| crystal | symmetry | system | observed | method | remark | result |
|---|---|---|---|---|---|---|
| TcCs2FCl5 | I4mm, No. 107 | - | - | TASK | - | density of states N(E) averaged over approximately EF ± 0.2 eV 1.669 states/eV per atom |
| MoO3-II | P21/m | -3% uniaxial strain along [100] | unstrained MoO3 (Pnma): band gap 2.9 eV (direct) | DFT-HSE06 | - | theoretical band gap Eg 2.51 eV |
| Ni5Fe2Nb | I4/mmm, No. 139 | - | - | DFT-PBEsol | - | net spin moment 0.78 μ_B/atom |
| Ru3VNbGe2 | R3m, No. 160 | - | - | mBEEF | doubtful: it includes the strain energy of another functional's geometry | E_form -0.53 eV atom⁻¹ |